{"compound": "clean InP(110) slab", "system": "F atom (bonded to P of the surface) of reacted XeF2 (split into Xe (with no bond to the surface), F (on P) and F (on In)), adsorption density 0.68 nm⁻²", "method": "r2SCAN+rVV10", "remark": "other products may be lower", "fluorine–phosphorus bond distance to the surface [Å]": 1.62, "z − z(top heavy atom of the adsorbate-free surface) [Å]": 0.9}